Simulation summary

rigid-ion Morse (force field) run on tetragonal BaAl2TiO6 [I-42m] (remark: doubtful: it relaxed to a cell whose proportions differ from the given one's by over 8%; without LO-TO splitting) finished: highest zone-center phonon = 822 cm-1
PET-MAD-S 1.6 (machine-learned potential) run on monoclinic Na2LiBi3S6 [P2/m] finished: formation energy = -0.82 eV/atom